DFT results

the reaction Mo(EtCp)2* → Mo(cyclo[C(CH2CH2)CHCHCHCH])(EtCp)* + H* on Mo(110) | r²SCAN+rVV10//rev-vdW-DF2 (remark: this method puts whole depositions too far uphill) | ΔE_rxn (species adsorbed separately): -0.55 eV
H₂SO₄-assisted SiF₃-N(SiH₃)₂ + H2O reaction (aqueous Si–N cleavage, silicon nitride cluster model), microsolvated by 3 additional H2O, c(preassociated etchant) = 1 mol/L, associative path | PBE0-D3(BJ)/SMD//B3LYP-D4 (remark: this method missed its lab check) | relative Gibbs energy of intermediate 3 (adduct, 25 °C, separated reactants = 0): 7.0 kJ mol⁻¹ | Gibbs energy of the fourth transition state relative to the separated reactants (Si-O breaks and 2 H transfers, 25 °C): 47.4 kJ/mol | ΔG(separated reactants → adduct Int4) at 25 °C: 16.7 kJ mol⁻¹ | Gibbs energy change from the separated reactants to the fifth transition state (Si–N bond rupture) at 25 °C: 28.1 kJ mol⁻¹ | relative free energy of the product complex (PC) at 25 °C, with the sum of the isolated reactants set to zero: -13.0 kJ mol⁻¹
otherwise clean GaN(11-20) surface, reaction C2H5* + H* → C2H6(g) (recombinative desorption) at two bonded surface atoms (Ga-C2H5 and N-H), lateral cell area of 1.14 nm² | transition-state theory on r²SCAN+rVV10 (remark: this method missed its lab check on barriers) | log10 of k in 1/s for the activated step at a temperature of 700 °C: 3.2 | log10 of k in 1/s for the activated step at a temperature of 900 °C: 5.0 | log10 of k in 1/s for the activated step at a temperature of 1100 °C: 6.2
La–Ga co-doped polar o-phase Hf₀.₅Zr₀.₅O₂ (Pca2_1) with La on 3.12% and Ga on 3.12% of cation sites, compensated by vacancies on 1.56% of O sites, zero external stress, single Hf₁₅Zr₁₅LaGaO₆₃ SQS cell, lowest-lying free (unconstrained) switching path found, 32-f.u. cell | HSE06 on r²SCAN+rVV10 geometries (remark: not checked against measurements; the saddle is unconfirmed) | ferroelectric switching barrier: 21.6 meV per formula unit
beta-SiC, point defect Sc_C | DD-RSH-CAM | distance between Sc and its nearest neighbor Si in the +4 charge state: 2.36 Å | Sc displacement from the ideal lattice site, charge state +4: 1.10 Å | distance between Sc and its nearest neighbor Si in the +3 charge state: 2.35 Å | Sc displacement from the ideal lattice site, charge state +3: 1.10 Å | distance between Sc and its nearest neighbor C in the +2 charge state: 2.14 Å | Sc displacement from the ideal lattice site, charge state +2: 1.32 Å
Ru(acac)2(CO)2 adsorbed on Ru(0001) precovered with 3.8 NH per nm², 1.59 nm² cell, acac: acetylacetonate | rev-vdW-DF2 | sum of net atomic Bader charges over the adsorbate: -1.44 e | ΔΦ_ads: -0.56 eV | maximum harmonic vibrational wavenumber of the adsorbate: 3112 cm-1
reaction Al(EtCp)(CH3)* → Al(EtCp)* + CH3* on Al/Co-terminated CoAl(110) | optB88-vdW//rev-vdW-DF2 (remark: this method puts whole depositions too far uphill) | ΔE_rxn (species adsorbed separately): 0.08 eV
am-InGaZnO₄, Zn atom (neighbours O at 1.94, 1.96 and 2.01 Å; H at 1.62 Å; nearest metal Zn at 2.99 Å; 1.62 Å from the defect) at interstitial H (charge -1; as H on metal; nearest metals Zn at 1.6 Å, Zn at 1.8 Å, Ga at 2.6 Å, Zn at 2.7 Å and In at 3.2 Å) | LAK ΔSCF on r²SCAN geometries (remark: not checked against measurements; a learned potential made the glass; usually not the lowest form at this charge; without the cell's charged background, about 0.2 eV higher per unit of positive charge) | Zn 2p XPS binding energy shift vs. the mean over Zn atoms in the defect-free film: -0.52 eV
an isolated pair of neutral Na and S atoms, lowest electronic state found, relative to the separate atoms | scalar-relativistic MP2 (remark: not checked against measurements) | V(r = 0.4 Å): 850.4 eV | V(r = 0.45 Å): 652.1 eV | V(r = 0.5 Å): 503.3 eV | V(r = 0.6 Å): 283.5 eV | V(r = 0.7 Å): 163.8 eV | V(r = 0.8 Å): 99.20 eV
layered hexagonal (held flat) Al0.67Sc0.33N with Ga on 16.7% of the cation sites, clamped to the wurtzite phase's (0001) plane at +2% biaxial strain, one quasi-random Al24Sc16Ga8N48 cell | r²SCAN+rVV10 | average Bader charge per Al atom: 2.51 e | average Bader charge per Sc atom: 1.87 e | average Bader charge per Ga atom: 1.69 e | average Bader charge per N atom: -2.16 e
Au [Fm-3m, cubic], free-standing 1.75 nm thick (110) film, thickness 12 ML, temperature 300 K, current direction [001] | PBEsol on rescaled r²SCAN geometries (remark: not checked against measurements) | width-normalised ballistic conductance for a chemical potential shift of -0.2 eV: 16.3 G₀/nm | width-normalised ballistic conductance for a chemical potential shift of -0.1 eV: 16.4 G₀/nm | width-normalised ballistic conductance for a chemical potential shift of +0.1 eV: 16.8 G₀/nm | width-normalised ballistic conductance for a chemical potential shift of +0.2 eV: 16.7 G₀/nm
reaction 1/2 [RhCl3]2(g) + 4 AlI3(g) → RhAl(s) + 3 AlClI2(g) + 3 I2(g) | r²SCAN+rVV10//rev-vdW-DF2 (remark: this method missed its lab check, putting depositions too far uphill) | electronic energy of reaction: -1.06 eV | thermodynamic driving force as ΔG of reaction at 200 °C, each gas at 1 bar: -1.89 eV | thermodynamic driving force as ΔG of reaction at 300 °C, each gas at 1 bar: -2.05 eV | thermodynamic driving force as ΔG of reaction at 400 °C, each gas at 1 bar: -2.22 eV